Simulation summary

crystal & symmetry & case & theory & result \\
\hline
orthorhombic ZnBe$_{2}$I$_{4}$Br$_{2}$ & #72 & - & rev-vdW-DF2 & net magnetization 0.0 Bohr magnetons per atom \\
ordered PdI0.5Cl1.5 & P1 & temperature: 300, bands: hse06, doping: 19 & Boltzmann transport at a constant relaxation time (r²SCAN's bands fitted to HSE06's, with spin-orbit coupling) & Seebeck coefficient at 300 K and an electron concentration of 10¹⁹ cm⁻³ in the constant relaxation time approximation -253 μV K⁻¹; transport effective mass at an electron density of 10¹⁹ cm⁻³ and 300 K 0.58 m_0; complexity factor at 300 K under 10¹⁹ cm⁻³ electron doping 1.3; maximum n-type power factor at 300 K (τ = 10 fs) 5.5 μW/(cm K²); (S²σ)_max for electron doping along the highest-PF axis (CRTA, τ = 10 fs, T = 300 K) 8.1 μW/(cm K²); ratio of the maximum n-type power factor along the best axis to the worst-axis power factor at the same carrier concentration and 300 K 2.7 \\